Calculated properties

1. pentlandite Co8FeS8, neutral Co vacancy, 34-atom cell: DFT (PBEsol) D(E) averaged from about 0.4 eV below to about 0.4 eV above E_F 0.467 states/eV per atom
2. tetragonal HgK2GeSe4 [I-42m]: DFT (r2SCAN) formation energy per atom -0.83 eV per atom
3. SrPbAl2O6 [Fm-3m]: hybrid DFT (HSE06) formation energy per atom -2.13 eV per atom
4. cubic FrAt [Pm-3m], neutral interstitial Fr, 32-atom cell: HLE17 (remark: doubtful: the moment doesn't fit the electron count, so bands are partly filled on this k-mesh) M_tot per cell 0.760 Bohr magnetons, largest local spin magnetic moment μ_spin 0.059 Bohr magnetons
5. triclinic Al3Ga2N2P3 [P1]: WC calculated ε(lowest unoccupied) − ε(highest occupied) 0.000 eV
6. tetragonal intermetallic Sc2NiIn [P4/mmm]: hybrid DFT (HSE06) (remark: doubtful: it includes the strain energy of another functional's geometry) formation energy per atom -0.53 eV per atom
7. monoclinic Ti6C3N2 [C2/m]: DFT (r2SCAN) formation energy per atom -1.42 eV per atom
8. trigonal TiTa2SiC4(11-20) surface [P3m1], 8.2 Å film: DFT (PBEsol) surface energy γ 2.14 J m⁻²
9. YNbO4 [P2/c]: BLYP (remark: doubtful: it includes the strain energy of another functional's geometry) formation energy per atom -3.33 eV per atom
10. orthorhombic intermetallic Y2Au(001) surface [Pnma], 13.3 Å film: r2SCAN+D3(BJ) D(E) averaged from about 0.2 eV below to about 0.2 eV above E_F 0.943 states/eV per atom
11. NbAu2Ag [R3m], (11-20) surface, 5.8 Å film: DFT (r2SCAN) E_vac − E_F 4.46 eV
12. cubic cesium tantalum iodide Cs2TaI6 [Fm-3m]: DFT (PBEsol) formation energy per atom -1.17 eV per atom
13. orthorhombic tantalum nickel telluride TaNiTe2 [Pmna], 2D form, 1 layer: PET-OMat-S (machine-learned potential) (remark: doubtful: it includes the strain energy of another functional's geometry) formation energy per atom -0.38 eV per atom
14. tetragonal intermetallic CaLa4Y(110) surface [P4/mmm], 10.4 Å film: HSEsol D(E) averaged from about 0.2 eV below to about 0.2 eV above E_F 1.203 states/eV per atom
15. intermetallic SrScIn, thin film exposing the (100) face, about 7 Å thick (on the ordered crystal's own axes), with Sn for the outermost In: HSEsol D(E) averaged from about 0.2 eV below to about 0.2 eV above E_F 0.780 states/eV per atom
16. RbNaPb2As2 [P3m1], (11-20) surface, 8.5 Å film: AM05 (remark: doubtful: it includes the strain energy of another functional's geometry) surface energy γ 0.37 J m⁻²
17. tetragonal lanthanum nitride LaN2 [I4/mmm], neutral La vacancy, 24-atom cell, La-rich: DFT (PBEsol) ΔE_f 4.86 eV
18. W4Ir5Zn [P4/mmm], (110) surface, 7.8 Å film: DFT (r2SCAN) surface energy γ 3.43 J m⁻²
19. W2MoVO8 [Cmm2], (010) surface, 3.4 Å film: DFT (r2SCAN) (remark: doubtful) E_vac − E_F 5.63 eV
20. Li2LaBiSe4 [P2/m], neutral La vacancy, 32-atom cell: MS-PBEl (remark: doubtful: the moment doesn't fit the electron count, so bands are partly filled on this k-mesh) M_tot per cell 1.163 Bohr magnetons, largest local spin magnetic moment μ_spin 0.154 Bohr magnetons
21. monoclinic Ga4In3P2As5 [Cm]: hybrid DFT (HSE06) volumetric mass density 5.144 g/cm³, ⟨d_NN⟩ 2.456 Å, lattice parameter a 17.92 Å, cell parameter along the b axis 4.100 Å, c-axis length 10.05 Å, lattice parameter β (conventional cell) 112.1 °
22. monoclinic ordered Ni3Si3.5Ge0.5 [Pm]: DFT (PBEsol) formation energy per atom -0.44 eV per atom
23. rhombohedral indium selenide In3Se4 [R-3m], Sb incorporated on the In sublattice (6-fold site), 1 in 12: hybrid DFT (HSE06) (remark: doubtful: it includes the strain energy of another functional's geometry) substitution energy 1.32 eV
24. orthorhombic sodium lead iodide Na2PbI4 [Cmmm], Sb incorporated on the Pb sublattice, 1 in 4: DFT (r2SCAN) M_tot per cell 1 Bohr magnetons, largest local spin magnetic moment μ_spin 0.538 Bohr magnetons
25. tetragonal WNaKO2F4 [P4/nmm], N incorporated on the O sublattice (site 1 of 2), 12.5% N: hybrid DFT (HSE06) calculated widest DOS gap near the Fermi level E_F 2.563 eV, calculated ε(lowest unoccupied) − ε(highest occupied) 2.563 eV, M_tot per cell 1 Bohr magnetons, largest local spin magnetic moment μ_spin 0.529 Bohr magnetons
26. monoclinic PbGe5SSe5 [Pm]: DFT (r2SCAN) volume per atom 24.4 Å³ per atom
27. trigonal sodium silver thallium selenide NaAg2TlSe2(11-20) surface [P-3m1], 4.5 Å film: WC ionization potential 4.31 eV
28. hexagonal niobium copper gallium carbide Nb4CuGaC2 [P-6m2]: r2SCAN-L (remark: doubtful: it includes the strain energy of another functional's geometry) formation energy per atom -0.43 eV per atom
29. monoclinic ordered Sn0.75Ge0.25SSe [Pm], 2D form, 2 layers: HSEsol ionization potential 6.47 eV
30. tetragonal potassium indium bromide K3In2Br5 [I4/mmm], neutral K vacancy (site 2 of 2), 30-atom cell: DFT (PBEsol) calculated widest DOS gap near the Fermi level E_F 1.389 eV, calculated ε(lowest unoccupied) − ε(highest occupied) 0.000 eV
31. trigonal zirconium osmium arsenide ZrOsAs [P31m], neutral Zr-on-Os antisite defect, 27-atom cell, from the pure elements: r2SCAN+SOC (remark: doubtful: it includes the strain energy of another functional's geometry) ΔE_f 0.04 eV
32. Cr3GaHfSe8 [R3m], neutral H interstitial, 26-atom cell, from the pure elements: DFT (PBEsol) ΔE_f 0.61 eV